When neutral antisite Co on the Ru sublattice in B2CoLaRu [I-4m2] (25-atom cell) is calculated with HSE06, the electronic density of states near the Fermi level (within about 0.4 eV) is 0.220 states/eV per atom.
We ran HSE06 on a neutral C vacancy (site 2 of 3) in C6NbTi5 [P-3m1] (48-atom cell) and found that its electronic density of states near the Fermi level (within about 0.4 eV) is 0.183 states/eV per atom.
We ran r²SCAN on a neutral C interstitial in LuFe4Al8 [I4/mmm] (26-atom cell, from the pure elements) (remark: doubtful: it includes the strain energy of another functional's geometry) and found that its formation enthalpy is 2.1 eV.
We ran r²SCAN on Al2As2InSb [Cm] and found that its unit-cell parameter a is 13.95 Å, its unit cell dimension b is 4.228 Å, its c is 5.986 Å, its mass density is 4.572 g cm⁻³, its average nearest-neighbour interatomic distance is 2.520 Å and its average distance d_avg from Al to the 4 nearest atoms is 2.542 Å.